Calculated properties

Calculations on ordered Mg0.5Zn0.5S0.5Se0.5 (space group No. 156) (-1.2% (0001) biaxial strain) with GGA-PBE yield a theoretical band gap of 2.06 eV.
Calculations on YLuAl2O6 (space group I-42m) with HSE06@PBE yield a theoretical band gap of 5.66 eV.